Within PET-OMat-S (machine-learned potential), V$_2$RhC (P6$_3$/mmc) is found to have a Voigt–Reuss–Hill shear modulus of 104.8 GPa, a polycrystalline Young's modulus (Hill) of 272.8 GPa, a C11 of 403.9 GPa, a C12 of 128.8 GPa, a C13 of 144.2 GPa and a C33 of 417.0 GPa.

ordered Cd$_{0.6}$Hg$_{0.4}$S$_{0.4}$Te$_{0.6}$ (Cm) was studied in PET-OMat-S (machine-learned potential), where its Voigt–Reuss–Hill shear modulus equals 14.17 GPa, its polycrystalline Young's modulus (Hill) equals 37.89 GPa, its ν$_{VRH}$ equals 0.337, its polycrystalline P-wave velocity equals 3.068 km s⁻¹, its isotropic aggregate V$_S$ equals 1.523 km s⁻¹ and its θ$_D$^el equals 159.9 K.

RuCu$_2$Al$_6$ (P-3m1) was studied in PET-MAD-S 1.6 (machine-learned potential), where its Voigt–Reuss–Hill shear modulus equals 48.67 GPa, its polycrystalline Young's modulus (Hill) equals 126.4 GPa, its C11 equals 172.9 GPa, its C12 equals 79.79 GPa, its C13 equals 64.59 GPa and its C33 equals 179.8 GPa.

ordered CoGe$_{1.5}$Sn$_{0.25}$Si$_{0.25}$ (Cm) was studied in PET-OMat-S (machine-learned potential), where its Voigt–Reuss–Hill shear modulus equals 52.71 GPa, its polycrystalline Young's modulus (Hill) equals 138.2 GPa, its maximum zone-centre vibrational frequency of the computational cell equals 298.5 cm^-1, its energy relative to the composition-weighted average of Co$_2$Ge$_3$Si and Co$_2$Ge$_3$Sn in their Aem2 forms equals 11.63 meV atom⁻¹, its ν$_{VRH}$ equals 0.311 and its polycrystalline P-wave velocity equals 5.041 km s⁻¹.

Within PET-MAD-S 1.6 (machine-learned potential), CaPd$_6$In$_6$ (Immm) is found to have a Voigt–Reuss–Hill shear modulus of 40.99 GPa, a polycrystalline Young's modulus (Hill) of 107.0 GPa and a ν$_{VRH}$ of 0.305.

Nb$_2$Co$_3$Al (P6$_3$/mmc) was studied in MACE-MPA-0 (machine-learned potential), where its Voigt–Reuss–Hill shear modulus equals 71.61 GPa, its polycrystalline Young's modulus (Hill) equals 191.8 GPa, its C11 equals 327.6 GPa, its C12 equals 126.5 GPa, its C13 equals 146.0 GPa and its C33 equals 299.4 GPa.

Within PET-OMat-S (machine-learned potential), ScCo$_6$Ge$_4$Si$_2$ (P6/mmm) is found to have a Voigt–Reuss–Hill shear modulus of 95.57 GPa, a polycrystalline Young's modulus (Hill) of 241.3 GPa, a C11 of 285.9 GPa, a C12 of 91.20 GPa, a C13 of 93.76 GPa and a C33 of 413.0 GPa.

LiAg$_2$Cl$_3$ (I4/mmm) was studied in PET-OMat-S+D3(BJ) (machine-learned potential), where its Voigt–Reuss–Hill shear modulus equals 8.96 GPa, its polycrystalline Young's modulus (Hill) equals 25.18 GPa, its ν$_{VRH}$ equals 0.405, its polycrystalline P-wave velocity equals 3.487 km s⁻¹, its isotropic aggregate V$_S$ equals 1.395 km s⁻¹ and its θ$_D$^el equals 174.0 K.

Measurements on MoB (phase not stated) find a Debye temperature of 553 K (calorimetric, low-temperature specific heat). Measurements on MoB (α, I41/amd) find a Young's modulus of 345 GPa (298 K). Within SevenNet-0 (machine-learned potential), molybdenum monoboride (Pnma) is found to have a Voigt–Reuss–Hill shear modulus of 76.70 GPa, a polycrystalline Young's modulus (Hill) of 212.8 GPa, a ν$_{VRH}$ of 0.387, a polycrystalline P-wave velocity of 7.007 km s⁻¹, an isotropic aggregate V$_S$ of 3.008 km s⁻¹ and a θ$_D$^el of 462.8 K.

Within GGA-PBEsol, Cu$_2$C$_3$S$_3$ (P-1) is found to have a Voigt–Reuss–Hill shear modulus of 24.05 GPa, a polycrystalline Young's modulus (Hill) of 63.71 GPa and a ν$_{VRH}$ of 0.325.

Within GGA-PBEsol, Cs4CdFeF8 (Cmmm) is found to have a Voigt–Reuss–Hill shear modulus of 13.47 GPa, a polycrystalline Young's modulus (Hill) of 35.67 GPa, a maximum zone-centre vibrational frequency of the computational cell of 422.7 cm^-1, a highest spin moment of any atom of 3.426 μ_B, an energy relative to the composition-weighted average of Cs$_2$CdF$_4$ and Cs$_2$FeF$_4$ in their I4/mmm forms of -3.740 meV atom⁻¹ and a ν$_{VRH}$ of 0.324.

Within PET-OMat-S (machine-learned potential), BaSrAu4 (Immm) is found to have a Voigt–Reuss–Hill shear modulus of 14.67 GPa, a polycrystalline Young's modulus (Hill) of 39.69 GPa, a ν$_{VRH}$ of 0.353, a polycrystalline P-wave velocity of 2.537 km s⁻¹, an isotropic aggregate V$_S$ of 1.210 km s⁻¹ and a θ$_D$^el of 133.5 K.

Within PET-OMat-S (machine-learned potential), Cu$_8$TiPt$_2$ (Cm) is found to have a Voigt–Reuss–Hill shear modulus of 50.87 GPa, a polycrystalline Young's modulus (Hill) of 137.8 GPa, a maximum zone-centre vibrational frequency of the computational cell of 263.1 cm^-1, an energy relative to the composition-weighted average of Cu$_8$Ti$_3$ and Cu$_8$Pt$_3$ in their C2/m forms of -42.37 meV atom⁻¹, a ν$_{VRH}$ of 0.355 and a polycrystalline P-wave velocity of 4.536 km s⁻¹.

FeW$_3$ (Fm-3m) was studied in PET-OMat-S (machine-learned potential), where its Voigt–Reuss–Hill shear modulus equals 80.74 GPa, its polycrystalline Young's modulus (Hill) equals 217.9 GPa, its C11 equals 305.7 GPa, its C12 equals 208.9 GPa, its C44 equals 113.8 GPa and its ν$_{VRH}$ equals 0.349.

Co4FeNi3 (P-6m2) was studied in SevenNet-l3i5 (machine-learned potential), where its Voigt–Reuss–Hill shear modulus equals 74.11 GPa, its polycrystalline Young's modulus (Hill) equals 196.5 GPa, its C11 equals 289.7 GPa, its C12 equals 171.8 GPa, its C13 equals 95.96 GPa and its C33 equals 388.8 GPa.

Within PET-OMat-S (machine-learned potential), Pt4NiAu (P4/mmm) is found to have a Voigt–Reuss–Hill shear modulus of 53.26 GPa, a polycrystalline Young's modulus (Hill) of 147.3 GPa, a C11 of 314.4 GPa, a C12 of 148.9 GPa, a C13 of 183.5 GPa and a C33 of 238.6 GPa.

Ni$_2$CuIn (I4/mmm) was studied in SevenNet-0 (machine-learned potential), where its Voigt–Reuss–Hill shear modulus equals 34.61 GPa, its polycrystalline Young's modulus (Hill) equals 96.63 GPa, its C11 equals 190.7 GPa, its C12 equals 125.9 GPa, its C13 equals 147.1 GPa and its C33 equals 171.6 GPa.

Ir$_3$Zn (P-6m2) was studied in MACE-MPA-0 (machine-learned potential), where its Voigt–Reuss–Hill shear modulus equals 109.9 GPa, its polycrystalline Young's modulus (Hill) equals 293.1 GPa, its C11 equals 488.5 GPa, its C12 equals 208.6 GPa, its C13 equals 200.3 GPa and its C33 equals 446.5 GPa.

TaNb2Mo3 (Cmm2) was studied in SevenNet-l3i5 (machine-learned potential), where its Voigt–Reuss–Hill shear modulus equals 33.23 GPa, its polycrystalline Young's modulus (Hill) equals 94.97 GPa, its ν$_{VRH}$ equals 0.429, its polycrystalline P-wave velocity equals 5.010 km s⁻¹, its isotropic aggregate V$_S$ equals 1.768 km s⁻¹ and its θ$_D$^el equals 232.4 K.

Within MACE-MPA-0 (machine-learned potential), NaAg3ZrSe4 (P-43m) is found to have a Voigt–Reuss–Hill shear modulus of 9.25 GPa, a polycrystalline Young's modulus (Hill) of 25.17 GPa, a C11 of 48.15 GPa, a C12 of 20.78 GPa, a C44 of 7.09 GPa and a ν$_{VRH}$ of 0.360.

Within GGA-PBEsol, Al$_3$BNP$_3$ (Cm) is found to have a Voigt–Reuss–Hill shear modulus of 59.45 GPa, a polycrystalline Young's modulus (Hill) of 150.2 GPa, a ν$_{VRH}$ of 0.264, a polycrystalline P-wave velocity of 8.339 km s⁻¹, an isotropic aggregate V$_S$ of 4.725 km s⁻¹ and a θ$_D$^el of 627.5 K.

Hf$_5$ZrCoIn$_2$ (Amm2) was studied in PET-OMat-S (machine-learned potential), where its Voigt–Reuss–Hill shear modulus equals 50.08 GPa, its polycrystalline Young's modulus (Hill) equals 129.1 GPa, its maximum zone-centre vibrational frequency of the computational cell equals 215.3 cm^-1, its energy relative to the composition-weighted average of Zr$_6$CoIn$_2$ and Hf$_6$CoIn$_2$ in their P-62m forms equals 5.842 meV atom⁻¹, its ν$_{VRH}$ equals 0.289 and its polycrystalline P-wave velocity equals 3.886 km s⁻¹.

Within PET-MAD-S 1.6 (machine-learned potential), Ca3Pd2Au7 (C2/m) is found to have a Voigt–Reuss–Hill shear modulus of 30.06 GPa, a polycrystalline Young's modulus (Hill) of 82.10 GPa, a ν$_{VRH}$ of 0.365, a polycrystalline P-wave velocity of 3.489 km s⁻¹, an isotropic aggregate V$_S$ of 1.606 km s⁻¹ and a θ$_D$^el of 197.4 K.

Sr$_2$CoCuP$_2$ (P-6m2) was studied in MACE-MPA-0 (machine-learned potential), where its Voigt–Reuss–Hill shear modulus equals 37.66 GPa, its polycrystalline Young's modulus (Hill) equals 96.01 GPa, its C11 equals 136.3 GPa, its C12 equals 54.54 GPa, its C13 equals 37.29 GPa and its C33 equals 114.3 GPa.

CsNa5Bi2 (P3m1) was studied in GGA-PBEsol, where its Voigt–Reuss–Hill shear modulus equals 7.10 GPa, its polycrystalline Young's modulus (Hill) equals 17.94 GPa, its C11 equals 31.64 GPa, its C12 equals 11.91 GPa, its C13 equals 4.92 GPa and its C33 equals 15.95 GPa.

Within PET-OMat-S (machine-learned potential), Ba4Ca2FeRuSe12 (C2/m) is found to have a Voigt–Reuss–Hill shear modulus of 14.86 GPa, a polycrystalline Young's modulus (Hill) of 40.00 GPa, a maximum zone-centre vibrational frequency of the computational cell of 254.4 cm^-1, a ν$_{VRH}$ of 0.346, a polycrystalline P-wave velocity of 3.537 km s⁻¹ and an isotropic aggregate V$_S$ of 1.715 km s⁻¹.

CsAgRuBr3Cl3 (P1) was studied in PET-OMat-S (machine-learned potential), where its Voigt–Reuss–Hill shear modulus equals 3.16 GPa, its polycrystalline Young's modulus (Hill) equals 8.55 GPa, its maximum zone-centre vibrational frequency of the computational cell equals 296.2 cm^-1, its energy relative to the composition-weighted average of CsAgRuCl$_6$ and CsAgRuBr$_6$ in their P312 forms equals -1.668 meV atom⁻¹, its ν$_{VRH}$ equals 0.354 and its polycrystalline P-wave velocity equals 1.998 km s⁻¹.

Pd$_6$Au$_2$Ag (C2/m) was studied in SevenNet-l3i5 (machine-learned potential), where its Voigt–Reuss–Hill shear modulus equals 44.62 GPa, its polycrystalline Young's modulus (Hill) equals 122.0 GPa, its ν$_{VRH}$ equals 0.367, its polycrystalline P-wave velocity equals 4.057 km s⁻¹, its isotropic aggregate V$_S$ equals 1.857 km s⁻¹ and its θ$_D$^el equals 245.9 K.

Within PET-OMat-S (machine-learned potential), Ag$_2$InSe$_2$S (Cc) is found to have a Voigt–Reuss–Hill shear modulus of 9.11 GPa, a polycrystalline Young's modulus (Hill) of 25.72 GPa, a ν$_{VRH}$ of 0.411, a polycrystalline P-wave velocity of 3.355 km s⁻¹, an isotropic aggregate V$_S$ of 1.302 km s⁻¹ and a θ$_D$^el of 146.8 K.

La3Pt2In3 (P-62m) was studied in PET-OMat-S (machine-learned potential), where its Voigt–Reuss–Hill shear modulus equals 23.73 GPa, its polycrystalline Young's modulus (Hill) equals 63.22 GPa, its C11 equals 91.88 GPa, its C12 equals 50.35 GPa, its C13 equals 49.62 GPa and its C33 equals 83.49 GPa.

Within GGA-PBEsol, ordered Mg$_{0.5}$Cd$_{0.5}$S$_{0.5}$Te$_{0.125}$Se$_{0.375}$ (I4/mmm) is found to have a Voigt–Reuss–Hill shear modulus of 36.86 GPa, a polycrystalline Young's modulus (Hill) of 94.40 GPa, a maximum zone-centre vibrational frequency of the computational cell of 277.2 cm^-1, a ν$_{VRH}$ of 0.280, a polycrystalline P-wave velocity of 4.829 km s⁻¹ and an isotropic aggregate V$_S$ of 2.668 km s⁻¹.

Within MACE-MPA-0 (machine-learned potential), TiTaCu (P4/nmm) is found to have a Voigt–Reuss–Hill shear modulus of 50.63 GPa, a polycrystalline Young's modulus (Hill) of 137.5 GPa, a C11 of 187.0 GPa, a C12 of 147.7 GPa, a C13 of 129.8 GPa and a C33 of 272.9 GPa.